Calculated properties

ScTaS₄ (P2, no. 3); r²SCAN (remark: without LO-TO splitting); maximum zone-center phonon frequency (no LO-TO splitting) 376 cm⁻¹
Tl2YSbS4 (R-3m); r²SCAN; formation energy from the elements -1.05 eV/atom